Compound  Symmetry  System  Functional  Result
TiSiO<sub>4</sub>  Cmmm, no. 65  (001) biaxial strain, ε = -1.5%  rigid-ion Morse (force field)  lowest optical phonon at the zone centre (negative if imaginary) -82.95 cm⁻¹
Ti<sub>2</sub>CrC<sub>2</sub>N  I4mm, no. 107  -  PET-OMat-S (machine-learned potential)  formation energy -0.81 eV/atom